Simulation summary

## O adsorbed on clean Rh(111), coverage 16.1 nm⁻², reaction H2O(g) → O(surface) + H2(g), 0.75 nm² cell
RPBE//r²SCAN+rVV10 results
remark: r2SCAN+rVV10 missed its lab check; r2SCAN+rVV10's magnetism here may be an artefact
integral reaction energy at this coverage, averaged from zero coverage: 1.59 eV

## hydroxylated α-Al2O3(1-102), with 4.1 terminal OH and 4.1 bridging OH per nm², after adsorbing 1.6 HCl per nm², reaction HCl(g) → HCl(surface, split or whole), 1.22 nm² cell
rev-vdW-DF2//r²SCAN+rVV10 results
remark: not checked against measurements; the starting surface has a lower form
integral reaction energy at this coverage, averaged from zero coverage: -2.06 eV
average reaction energy from 0.8 per nm² to this coverage: -2.06 eV

## initially clean rutile TiO2(110) with 7.8 adsorbed HBr molecules per nm², reaction HBr(g) → HBr(surface, split or whole), 1.15 nm² cell
r²SCAN+rVV10 results
remark: not checked against measurements; a rebuilt layer, which a real surface needn't reach; sensitive to the slab's thickness
integral reaction energy at this coverage, averaged from zero coverage: -0.88 eV
average reaction energy from 5.2 per nm² to this coverage: -0.31 eV

## reconstructed α-cristobalite SiO2(101) bearing NH2, after adsorption of 0.6 HF/nm², reaction HF(g) → HF(surface, split or whole), 1.63 nm² cell
HSE06//r²SCAN+rVV10 results
remark: not checked against measurements; the surface is metastable, as it has a lower form
integral reaction energy at this coverage, averaged from zero coverage: -1.10 eV

## initially bare cubic TaN(100), after adsorbing 10.4 O per nm², reaction 1/2 O2(g) → O(surface), 0.77 nm² cell
rev-vdW-DF2//r²SCAN+rVV10 results
remark: not checked against measurements; a lower structure may exist; a rebuilt layer, which a real surface needn't reach; r2SCAN+rVV10's magnetism here may be an artefact; the slab may be too thin; the starting surface has a lower form
integral reaction energy at this coverage, averaged from zero coverage: -4.21 eV
average reaction energy from 7.8 per nm² to this coverage: -4.47 eV

## restructured, hydroxylated tetragonal-phase SrTiO3(001) slab, SrO-terminated, with OH bridging pairs of Sr and lattice OH, 3.3 OH per square nanometre swapped for F, reaction OH(surface) + 1/2 F2(g) → F(surface) + 1/2 O2(g) + 1/2 H2(g), 1.21 nm² cell
rev-vdW-DF2//r²SCAN+rVV10 results
remark: not checked against measurements
integral reaction energy at this coverage, averaged from zero coverage: -1.02 eV

## (2×1) Ge(100) with H on every dimer atom, one each, after 6.3 nm⁻² of the H is displaced by Br, reaction H(surface) + 1/2 Br2(g) → Br(surface) + 1/2 H2(g), 1.28 nm² cell
RPBE//r²SCAN+rVV10 results
remark: r2SCAN+rVV10 missed its lab check on metals
integral reaction energy at this coverage, averaged from zero coverage: -1.04 eV

## O adsorbed on clean Ag(100), coverage 0.8 nm⁻², reaction 1/2 O2(g) → O(surface), 1.33 nm² cell
RPBE//r²SCAN+rVV10 results
remark: r2SCAN+rVV10 missed its lab check
integral reaction energy at this coverage, averaged from zero coverage: -0.29 eV

## initially bare wurtzite ZnO(10-10) with 3.0 O/nm² each replaced by 2 Br, reaction O(surface) + Br2(g) → 2 Br(surface) + 1/2 O2(g), 1.34 nm² cell
RPBE//r²SCAN+rVV10 results
remark: not checked against measurements; a rebuilt layer, which a real surface needn't reach
integral reaction energy at this coverage, averaged from zero coverage: -0.67 eV

## initially bare Au(100), after adsorbing 0.7 F per nm², reaction HF(g) → F(surface) + 1/2 H2(g), 1.34 nm² cell
RPBE//r²SCAN+rVV10 results
remark: r2SCAN+rVV10 missed its lab check
integral reaction energy at this coverage, averaged from zero coverage: 1.08 eV

## GaN(0001), with three F for every four top Ga atoms, after adsorbing 1.0 HF per nm², reaction HF(g) → HF(surface, split or whole), 1.05 nm² cell
rev-vdW-DF2//r²SCAN+rVV10 results
remark: not checked against measurements; the polar slab has an unscreened field
integral reaction energy at this coverage, averaged from zero coverage: -1.05 eV

## Cu2O(111) (initially clean) + 2.4 HCl(ads) per nm², reaction HCl(g) → HCl(surface, split or whole), 1.24 nm² cell
(RPA+rSE)@PBEsol//r²SCAN+rVV10 results
remark: not checked against measurements; a rebuilt layer, which a real surface needn't reach
integral reaction energy at this coverage, averaged from zero coverage: -2.19 eV

## initially bare TiN(100), after adsorbing 11.2 S per nm², reaction S(g) → S(surface), 0.71 nm² cell
RPBE//r²SCAN+rVV10 results
remark: not checked against measurements; a rebuilt layer, which a real surface needn't reach
integral reaction energy at this coverage, averaged from zero coverage: -3.01 eV

## initially bare Mo(100), after adsorbing 1.3 Br per nm², reaction Br(g) → Br(surface), 0.79 nm² cell
RPBE//r²SCAN+rVV10 results
remark: r2SCAN+rVV10 missed its lab check; a rebuilt layer, which a real surface needn't reach; r2SCAN+rVV10's magnetism here may be an artefact
integral reaction energy at this coverage, averaged from zero coverage: -3.63 eV

## Br adsorbed on clean Ru(10-10), coverage 2.2 nm⁻², reaction HBr(g) → Br(surface) + 1/2 H2(g), 0.92 nm² cell
r²SCAN+rVV10 results
remark: this method missed its lab check; its electronic state is in doubt; r2SCAN+rVV10's magnetism here may be an artefact
integral reaction energy at this coverage, averaged from zero coverage: -2.20 eV

## 4H-SiC(000-1), with one H on each top C atom, after replacing 6.1 H per nm² by Br, reaction H(surface) + HBr(g) → Br(surface) + H2(g), 0.98 nm² cell
HSE06//r²SCAN+rVV10 results
remark: r2SCAN+rVV10 missed its lab check on metals; on the hexagonally stacked one of this polytype's two terraces
integral reaction energy at this coverage, averaged from zero coverage: 1.12 eV
average reaction energy from 3.1 per nm² to this coverage: 1.43 eV

## initially clean InP(110) after adsorption of 1.4 Br atoms per nm², reaction 1/2 Br2(g) → Br(surface), 1.47 nm² cell
(RPA+rSE)@PBEsol//r²SCAN+rVV10 results
remark: r2SCAN+rVV10 missed its lab check on metals
integral reaction energy at this coverage, averaged from zero coverage: -1.40 eV

## initially bare ZrN(100), after adsorbing 28.6 F per nm², reaction F(g) → F(surface), 0.84 nm² cell
RPBE//r²SCAN+rVV10 results
remark: not checked against measurements; a rebuilt layer, which a real surface needn't reach; its electronic state is in doubt; the slab may be too thin
integral reaction energy at this coverage, averaged from zero coverage: -4.83 eV

## restructured C54 TiSi2(001) with 3.8 N nm⁻² adsorbed on the initially bare surface, reaction N(g) → N(surface), 1.57 nm² cell
r²SCAN+rVV10 results
remark: not checked against measurements; a rebuilt layer, which a real surface needn't reach
integral reaction energy at this coverage, averaged from zero coverage: -6.52 eV

## bare buckled-dimer Si(100), p(2×2) cell, following iodine adsorption to 13.5 × 10¹⁴ cm⁻², reaction 1/2 I2(g) → I(surface), 1.18 nm² cell
r²SCAN+rVV10 results
remark: this method missed its lab check on metals; a rebuilt layer, which a real surface needn't reach
integral reaction energy at this coverage, averaged from zero coverage: -1.05 eV
average reaction energy from 10.2 per nm² to this coverage: -0.27 eV

## AlN(0001) at 3 F per 4 top-layer Al, in which 6.0 N atoms per nm² have each been replaced by 3 F, reaction N(surface) + 3 HF(g) → 3 F(surface) + NH3(g), 1.00 nm² cell
(RPA+rSE)@PBEsol//r²SCAN+rVV10 results
remark: not checked against measurements; a rebuilt layer, which a real surface needn't reach; the polar slab has an unscreened field
integral reaction energy at this coverage, averaged from zero coverage: -4.32 eV

## H-adsorbed β-Si3N4(0001) (rearranged, initially bare, 18.7 atoms/nm²), reaction H(g) → H(surface), 1.50 nm² cell
r²SCAN+rVV10 results
remark: not checked against measurements; a rebuilt layer, which a real surface needn't reach; its edge-sharing tetrahedra may be unusually reactive
integral reaction energy at this coverage, averaged from zero coverage: -3.08 eV

## initially bare rutile GeO2(110), after adsorbing 0.9 HBr per nm², reaction HBr(g) → HBr(surface, split or whole), 1.07 nm² cell
HSE06//r²SCAN+rVV10 results
remark: not checked against measurements; sensitive to the slab's thickness
integral reaction energy at this coverage, averaged from zero coverage: -1.55 eV

## clean hexagonal La2O3(0001) surface after substitution of 1.7 O nm⁻² by 2 Br each, reaction O(surface) + 2 HBr(g) → 2 Br(surface) + H2O(g), 1.20 nm² cell
r²SCAN+rVV10 results
remark: not checked against measurements
integral reaction energy at this coverage, averaged from zero coverage: -2.85 eV
average reaction energy from 0.8 per nm² to this coverage: -2.85 eV